Computed values

Task: estimate the r2SCAN+U result for VCdTlF6 in Imma, No. 74.
Answer: electron occupation of the 3d subshell per vanadium atom 2.9, DOS-weighted average of E − E_VBM over occupied V 3d states -2.42 eV, electron occupation of the 2p subshell per fluorine atom 5.7 and DOS-weighted average of E − E_VBM over occupied F 2p states -4.75 eV

Task: estimate the r2SCAN+U result for InCuAgF6 in C2/c, No. 15.
Answer: electron occupation of the 4d subshell per silver atom 9.9, DOS-weighted average of E − E_VBM over occupied Ag 4d states -0.73 eV, electron occupation of the 3d subshell per copper atom 9.1, DOS-weighted average of E − E_VBM over occupied Cu 3d states -4.24 eV, electron occupation of the 5s subshell per indium atom 0.4 and DOS-weighted average of E − E_VBM over occupied In 5s states -6.72 eV

Q: What does r2SCAN give for AlGa2Ag8 in C2/m, No. 12?
A: The electron occupation of the 4d subshell per silver atom is 9.8, the barycentre of the filled part of the Ag 4d band referenced to the Fermi energy is -5.24 eV, the electron occupation of the 4s subshell per gallium atom is 1.4, the barycentre of the filled part of the Ga 4s band referenced to the Fermi energy is -6.38 eV, the electron occupation of the 4p subshell per gallium atom is 2.5 and the barycentre of the filled part of the Ga 4p band referenced to the Fermi energy is -3.54 eV.

Task: estimate the r2SCAN result for HfCu2Te2S in C2/m, No. 12.
Answer: electron occupation of the 3d subshell per copper atom 9.7, DOS-weighted average of E − E_VBM over occupied Cu 3d states -2.95 eV, electron occupation of the 5d subshell per hafnium atom 2.9, electron occupation of the 5s subshell per tellurium atom 1.8, DOS-weighted average of E − E_VBM over occupied Te 5s states -11.92 eV and electron occupation of the 5p subshell per tellurium atom 4.5

Task: estimate the r2SCAN result for Co2HoB2 in I4/mmm, No. 139.
Answer: electron occupation of the 5d subshell per holmium atom 2.1, barycentre of the filled part of the Ho 5d band referenced to the Fermi energy -3.40 eV, electron occupation of the 3d subshell per cobalt atom 7.8, barycentre of the filled part of the Co 3d band referenced to the Fermi energy -2.42 eV, electron occupation of the 2p subshell per boron atom 2.6 and barycentre of the filled part of the B 2p band referenced to the Fermi energy -3.58 eV

Task: estimate the r2SCAN result for WHgO3F2 in P21/m, No. 11.
Answer: electron occupation of the 2p subshell per fluorine atom 5.6 and DOS-weighted average of E − E_VBM over occupied F 2p states -3.00 eV

Q: What does r2SCAN give for Pd2NiB in Pmma, No. 51?
A: The electron occupation of the 3d subshell per nickel atom is 8.8, the barycentre of the filled part of the Ni 3d band referenced to the Fermi energy is -2.17 eV, the electron occupation of the 4d subshell per palladium atom is 9.2, the barycentre of the filled part of the Pd 4d band referenced to the Fermi energy is -2.95 eV, the electron occupation of the 2p subshell per boron atom is 2.5 and the barycentre of the filled part of the B 2p band referenced to the Fermi energy is -4.87 eV.

Task: estimate the r2SCAN result for Sn8RhSr2 in P4/mmm, No. 123.
Answer: electron occupation of the 4d subshell per rhodium atom 8.5, barycentre of the filled part of the Rh 4d band referenced to the Fermi energy -2.77 eV, electron occupation of the 5s subshell per tin atom 1.6, barycentre of the filled part of the Sn 5s band referenced to the Fermi energy -7.03 eV, electron occupation of the 5p subshell per tin atom 2.6 and barycentre of the filled part of the Sn 5p band referenced to the Fermi energy -2.89 eV

Q: What does r2SCAN give for SnCuPdRh in F-43m, No. 216?
A: The electron occupation of the 5s subshell per tin atom is 1.3, the barycentre of the filled part of the Sn 5s band referenced to the Fermi energy is -8.73 eV, the electron occupation of the 5p subshell per tin atom is 2.7 and the barycentre of the filled part of the Sn 5p band referenced to the Fermi energy is -4.43 eV.

Task: estimate the r2SCAN+rVV10 result for La4Sb2O in P21/m, No. 11.
Answer: electron occupation of the 5p subshell per antimony atom 3.7, barycentre of the filled part of the Sb 5p band referenced to the Fermi energy -2.55 eV, electron occupation of the 2p subshell per oxygen atom 4.6 and barycentre of the filled part of the O 2p band referenced to the Fermi energy -5.45 eV

Task: estimate the r2SCAN result for RuY4Sb in C2/c, No. 15.
Answer: electron occupation of the 4d subshell per yttrium atom 2.0, barycentre of the filled part of the Y 4d band referenced to the Fermi energy -1.74 eV, electron occupation of the 4d subshell per ruthenium atom 7.4, barycentre of the filled part of the Ru 4d band referenced to the Fermi energy -2.20 eV, electron occupation of the 5s subshell per antimony atom 1.5 and barycentre of the filled part of the Sb 5s band referenced to the Fermi energy -9.83 eV

Task: estimate the r2SCAN+rVV10 result for C16H16BrNO3 in P-1, No. 2.
Answer: electron occupation of the 2p subshell per nitrogen atom 3.6, DOS-weighted average of E − E_VBM over occupied N 2p states -3.64 eV, electron occupation of the 4p subshell per bromine atom 5.0 and DOS-weighted average of E − E_VBM over occupied Br 4p states -2.77 eV

Q: What does r2SCAN+rVV10 give for PaTlOBr4 in C2/m, No. 12?
A: The electron occupation of the 6s subshell per thallium atom is 2.0, the DOS-weighted average of E − E_VBM over occupied Tl 6s states is -3.07 eV, the electron occupation of the 6p subshell per thallium atom is 0.6, the DOS-weighted average of E − E_VBM over occupied Tl 6p states is -1.82 eV, the electron occupation of the 6d subshell per protactinium atom is 1.8 and the DOS-weighted average of E − E_VBM over occupied Pa 6d states is -2.89 eV.

Q: What does r2SCAN give for VMo5Si2 in P-4m2?
A: The electron occupation of the 3d subshell per vanadium atom is 3.9, the barycentre of the filled part of the V 3d band referenced to the Fermi energy is -2.17 eV, the electron occupation of the 4d subshell per molybdenum atom is 5.3, the barycentre of the filled part of the Mo 4d band referenced to the Fermi energy is -3.02 eV, the electron occupation of the 3p subshell per silicon atom is 2.9 and the barycentre of the filled part of the Si 3p band referenced to the Fermi energy is -4.28 eV.

Task: estimate the r2SCAN result for InSr2O3F in P4/nmm, No. 129.
Answer: electron occupation of the 2p subshell per fluorine atom 5.8 and DOS-weighted average of E − E_VBM over occupied F 2p states -4.23 eV

Task: estimate the r2SCAN+rVV10 result for TaTiF in Cm, No. 8.
Answer: electron occupation of the 3d subshell per titanium atom 2.7, barycentre of the filled part of the Ti 3d band referenced to the Fermi energy -1.72 eV, electron occupation of the 5d subshell per tantalum atom 4.1, barycentre of the filled part of the Ta 5d band referenced to the Fermi energy -1.87 eV, electron occupation of the 2p subshell per fluorine atom 5.6 and barycentre of the filled part of the F 2p band referenced to the Fermi energy -7.66 eV